{"formula": "CsKS", "sg": "No. 216", "xc": "TASK", "electron effective mass m* [m0]": 0.44}
{"formula": "In2ZrF6", "sg": "C2/m", "case": "+1% uniaxial strain along [100]", "xc": "r2SCAN+SOC", "calculated E_g (direct) [eV]": 3.321}
{"formula": "alpha-quartz germanium oxide", "case": "-1.5% equibiaxial strain in (0001)", "xc": "SG4", "total energy per atom referenced to zero strain [meV/atom]": 1.753, "average in-plane stress (tensile positive) [GPa]": -1.013}
{"formula": "Y2OSeF2", "sg": "No. 166", "xc": "r2SCAN+rVV10", "electron effective mass m* [m0]": 1.07}
{"formula": "BeZn3S4", "sg": "No. 215", "xc": "r²SCAN", "lattice parameter along the a axis [Å]": 5.259, "volumetric mass density [g/cc]": 3.806, "mean distance to the closest neighbouring atom [Å]": 2.213, "d_min(S–first shell) [Å]": 2.146, "distance from sulfur to the furthest atom in its first coordination sphere [Å]": 2.324}
{"formula": "Pb2FeNbO6", "sg": "No. 123", "xc": "PBEsol", "remark": "doubtful; without LO-TO splitting", "highest phonon wavenumber at q = 0 (without LO–TO splitting) [cm⁻¹]": 595}
{"formula": "RbKAg2Se2", "sg": "No. 164", "xc": "LDA", "V/N [A^3/atom]": 26.3}
{"formula": "Pd5Ag3", "sg": "No. 65", "xc": "HSE06", "remark": "without LO-TO splitting", "highest phonon wavenumber at q = 0 (without LO–TO splitting) [cm⁻¹]": 199}
{"formula": "Zr2AuAs4", "sg": "No. 115", "xc": "r²SCAN", "remark": "without LO-TO splitting", "highest phonon wavenumber at q = 0 (without LO–TO splitting) [cm⁻¹]": 221}
{"formula": "Cs3H2F", "sg": "P-3m1", "xc": "WC", "calculated E_g (direct) [eV]": 2.836}
{"formula": "TiNbAlC", "sg": "No. 187", "xc": "PBEsol+SOC", "density of states within about 0.2 eV of the Fermi energy [states/eV per atom]": 0.352}
{"formula": "Co2AgAl2", "sg": "C2/m", "xc": "HSE06", "net magnetization [μB per atom]": 0.73}